Q: What does GGA-PBE give for In2Al2S5O (No. 5) (+2% [100] uniaxial strain)?
A: The hole effective mass (harmonic mean over directions) is 0.459 m_e.